{"formula": "C8H26Al2N4", "sg": "P-1, No. 2", "xc": "LDA", "hole effective mass (harmonic mean over directions) [m₀]": 2.766}
{"formula": "double perovskite Sr2NiWO6", "sg": "I4/m, No. 87", "case": "+2% uniaxial strain along [001], other dimensions held", "xc": "PBEsol", "remark": "doubtful", "hole effective mass (harmonic mean over directions) [m₀]": 0.779}
{"formula": "Ge2Zn2S3Te", "sg": "Cm", "case": "on the lattice of Ge2Sn2S3Te", "xc": "PBEsol", "hole effective mass (harmonic mean over directions) [m₀]": 0.397}
{"formula": "C9H9ClN2O2", "sg": "P-1", "case": "+2.4% biaxial strain in the (001) plane, other dimensions held", "xc": "LDA", "hole effective mass (harmonic mean over directions) [m₀]": 2.664}
{"formula": "InGa6P7", "sg": "I-4m2, No. 119", "case": "-1% biaxial strain in the (110) plane", "xc": "PBEsol", "hole effective mass (harmonic mean over directions) [m₀]": 0.219, "E(ε) − E(0) [meV per atom]": 1.916, "average in-plane normal stress (+ tensile, − compressive) [GPa]": -1.381}
{"formula": "Pb3MoO6", "sg": "C2/m, No. 12", "case": "-3% biaxial strain in the (001) plane", "xc": "MS2", "hole effective mass (harmonic mean over directions) [m₀]": 0.556, "optical transition energy (median) [eV]": 4.077, "E(ε) − E(0) [meV per atom]": 11.23, "average in-plane normal stress (+ tensile, − compressive) [GPa]": -4.046}
{"formula": "C4H5PO4S", "sg": "P-1, No. 2", "xc": "rVV10", "remark": "doubtful", "hole effective mass (harmonic mean over directions) [m₀]": 4.541}
{"formula": "IBr3", "sg": "P-1, No. 2", "xc": "rev-vdW-DF2", "hole effective mass (harmonic mean over directions) [m₀]": 1.843}
{"formula": "MnC18N5H16O4", "sg": "P-1", "case": "+1.5% uniaxial strain along [001]", "xc": "rVV10", "remark": "doubtful: the cell isn't fully relaxed", "hole effective mass (harmonic mean over directions) [m₀]": 1.355, "maximum atom-resolved spin moment [Bohr magnetons]": 3.199, "E(ε) − E(0) [meV per atom]": 0.274, "uniaxial stress (+ tensile, − compressive) [GPa]": 0.581}
{"formula": "SnGeS2Se2", "sg": "Cm, No. 8", "xc": "rev-vdW-DF2", "hole effective mass (harmonic mean over directions) [m₀]": 0.567}
{"formula": "SrMnF6", "sg": "P312, No. 149", "xc": "SCAN", "remark": "doubtful", "hole effective mass (harmonic mean over directions) [m₀]": 5.003}
{"formula": "B8P6SbAs", "sg": "Amm2", "xc": "TM", "hole effective mass (harmonic mean over directions) [m₀]": 0.279}